Calculated properties

compound	space group	case	theory	result
CdZnO2	R-3m	at 12 GPa	HSEsol	calculated direct band gap 1.792 eV
NbRu2Mo	P4mm	-	PET-OMat-S (machine-learned potential)	lowest zone-center optical phonon frequency (negative if imaginary) 105.6 cm-1
NiCoRuSi₆	P3m1, #156	-	SevenNet-0 (machine-learned potential)	V/N 13.8 Å³ per atom
TiSe	P6₃/mmc, #194	(0001) in-plane biaxial strain of -1.2%	DFT (PBEsol)	strain along the (0001) plane normal 0.865 %
Mo₃Ta₅	R32, #155	-	PET-OMat-S (machine-learned potential)	V/N 17.6 Å³ per atom
ordered In₀.₇₅Ga₀.₂₅Se	P3m1, #156	-	MACE-MPA-0+D3(BJ) (machine-learned potential)	single-crystal elastic constant C44 8.87 GPa; Hill-averaged Poisson ratio 0.283
Mo₂VSc	P2/m, #10	-	r2SCAN meta-GGA	lowest zone-center optical phonon frequency (negative if imaginary) 114.2 cm-1
MnK₆O₄	P6₃mc, #186	AFM, alternating (0001) planes	r2SCAN meta-GGA	largest on-site spin moment 3.865 μ_B; energy relative to the FM-initialized state -4.34 meV per Mn atom